DFT results

InSnBi [F-43m]; PET-OMat-S (machine-learned potential); softest optical mode frequency at q = 0 (negative if unstable): 63.78 cm-1
BaSrBiAsO6 [R3]; LC-ωPBE; softest optical mode frequency at q = 0 (negative if unstable): 33.91 cm-1
BaCoNiAs2 [I-4m2]; hybrid DFT (HSE06) (remark: doubtful: it relaxed to a cell whose proportions differ from the given one's by over 8%); softest optical mode frequency at q = 0 (negative if unstable): 93.11 cm-1
CaIrGaMg [R3m]; DFT (PBEsol); softest optical mode frequency at q = 0 (negative if unstable): 98.90 cm-1
rhombohedral elemental antimony [R-3m], (11-20)-plane biaxial strain: -0.5%; hybrid DFT (HSE06); softest optical mode frequency at q = 0 (negative if unstable): 126.8 cm-1
Sc2WN4 [Fddd]; DFT (r2SCAN); softest optical mode frequency at q = 0 (negative if unstable): 52.62 cm-1
YAg5 [F-43m]; MACE-MPA-0 (machine-learned potential); softest optical mode frequency at q = 0 (negative if unstable): 33.29 cm-1
dicalcium cuprate (Ca2CuO3) [Immm], under uniaxial strain of +0.5% in the [001] direction; PET-MAD-S 1.6 (machine-learned potential); softest optical mode frequency at q = 0 (negative if unstable): 165.8 cm-1
bismuthinite (bismuth sulphide) [Pnma], (100)-plane biaxial strain: +0.75%; r²SCAN+D3(BJ); softest optical mode frequency at q = 0 (negative if unstable): 17.74 cm-1
NO2 [Im-3], at 3 GPa; PET-MAD-S 1.6+D3(BJ) (machine-learned potential); softest optical mode frequency at q = 0 (negative if unstable): 83.56 cm-1
CsCaI3 [Cmcm], on the lattice of CsPbI3; DFT (PBEsol); softest optical mode frequency at q = 0 (negative if unstable): 28.63 cm-1; average high-frequency dielectric constant: 3.606; static refractive index n(0) averaged over directions: 1.899
RuAl2 [Fddd], at 3 GPa; DFT (r2SCAN); softest optical mode frequency at q = 0 (negative if unstable): 136.5 cm-1
GeSiS2Se2 [C2]; DFT (LDA); softest optical mode frequency at q = 0 (negative if unstable): 57.84 cm-1
Si2CSn [Fmm2]; DFT (PBEsol); softest optical mode frequency at q = 0 (negative if unstable): 133.4 cm-1
MgCu2ZnGa2 [P-3m1]; DFT (PBEsol); softest optical mode frequency at q = 0 (negative if unstable): 64.20 cm-1
HgBiOSe [C2]; MACE-MPA-0 (machine-learned potential) (remark: doubtful); softest optical mode frequency at q = 0 (negative if unstable): 12.33 cm-1
CaCd2ZnS4 [R3m]; DFT (PBEsol); softest optical mode frequency at q = 0 (negative if unstable): 20.89 cm-1; average high-frequency dielectric constant: 5.628; static refractive index n(0) averaged over directions: 2.372
AlB2-type scandium diboride, (0001) in-plane biaxial strain of +1.6%, no out-of-plane cell relaxation; DFT (LDA); softest optical mode frequency at q = 0 (negative if unstable): 416.5 cm-1
MgHg3Te4 [Amm2]; BEEF-vdW; softest optical mode frequency at q = 0 (negative if unstable): 14.35 cm-1
3R-copper indium oxide, +1.2% shear deformation between [11-20] and [1-100]; hybrid DFT (HSE06); softest optical mode frequency at q = 0 (negative if unstable): 125.8 cm-1
AuCu6Si [P-6m2]; DFT (PBEsol); softest optical mode frequency at q = 0 (negative if unstable): 78.03 cm-1; phonon-limited basal-plane resistivity at 300 K: 11.36 μΩ cm; phonon contribution to the c-axis resistivity at 300 K: 6.596 μΩ cm; λe-ph: 0.294; electron mean free path at 300 K: 13.02 nm
Pb3Sn3Se2Te4 [C2/m], (010)-plane biaxial strain: -1.5%; DFT (PBEsol) (remark: doubtful: differences from other cells or methods may come from unequal k-meshes, smearings or other settings); softest optical mode frequency at q = 0 (negative if unstable): 16.93 cm-1
PbZn3Se4 [P-43m]; DFT (PBEsol); softest optical mode frequency at q = 0 (negative if unstable): 39.48 cm-1
CaYPS [R3m]; PET-OMat-S (machine-learned potential); softest optical mode frequency at q = 0 (negative if unstable): 134.5 cm-1; orientation-averaged phonon thermal conductivity at 300 K: 8.092 W/m·K; lattice thermal conductivity κ⊥ (normal to c) at 300 K: 9.129 W/m·K; κL along the c axis at 300 K: 6.018 W/m·K; direction-averaged lattice contribution to the thermal conductivity at 300 K with every element isotopically pure: 8.285 W/m·K
NiGaP [F-43m]; SOGGA11; softest optical mode frequency at q = 0 (negative if unstable): 191.7 cm-1
Mn2W [C2/m]; SevenNet-l3i5 (machine-learned potential); softest optical mode frequency at q = 0 (negative if unstable): 86.82 cm-1
LiCa2PO [P4/mmm]; MACE-MPA-0 (machine-learned potential); softest optical mode frequency at q = 0 (negative if unstable): 86.77 cm-1
BaSr3Ni4Si4 [I4mm], at a pressure of 2 GPa; DFT (r2SCAN); softest optical mode frequency at q = 0 (negative if unstable): 80.54 cm-1
Ti3Mo3IrAl [R3]; DFT (PBEsol); softest optical mode frequency at q = 0 (negative if unstable): 125.6 cm-1; phonon-limited basal-plane resistivity at 300 K: 99.37 μΩ cm; phonon contribution to the c-axis resistivity at 300 K: 88.28 μΩ cm; λe-ph: 0.536; electron mean free path at 300 K: 2.373 nm
1T-stannic selenide; rVV10 (remark: doubtful: it relaxed to a cell whose proportions differ from the given one's by over 8%); softest optical mode frequency at q = 0 (negative if unstable): 117.8 cm-1
Pb3Sn2Se4Te [R3m], +6.75% shear deformation between [0001] and [1-100]; DFT (r2SCAN); softest optical mode frequency at q = 0 (negative if unstable): 25.87 cm-1
PbN3Cl [P21/m], under uniaxial strain of +1.6% in the [001] direction; DFT (PBEsol); softest optical mode frequency at q = 0 (negative if unstable): 33.26 cm-1; average high-frequency dielectric constant: 5.460; static refractive index n(0) averaged over directions: 2.337